First-principles data

Formula  System  Theory  Remark  C_Q(¹⁷O) [MHz]
non-crystalline InGaZnO₄  O atom (bonded to 3 In and 1 Zn; 2.75 Å from the defect) at interstitial H (charge -1; as H on metal; nearest metals Zn at 1.8 Å, Ga at 1.8 Å, In at 2.1 Å, In at 2.7 Å and Zn at 3.1 Å)  HSE06 on r2SCAN geometries  such values missed their lab check; a learned potential made the glass; usually not the lowest form at this charge; the sign means little, as η is near 1  1.83